Calculated properties

monoclinic Cd(SCN)2 [C2/m] by DFT-r2SCAN → cell volume per atom 18.5 Å³ per atom
cubic La3GaH [Pm-3m] by DFT-PBEsol → enthalpy of formation -0.35 eV atom⁻¹
cubic Ti3AuN [Pm-3m] by DFT-PBEsol → cell volume per atom 13.7 Å³ per atom
scheelite-type AgTcO4 by r²SCAN+rVV10, under hydrostatic pressure → bulk modulus B under hydrostatic conditions 59 GPa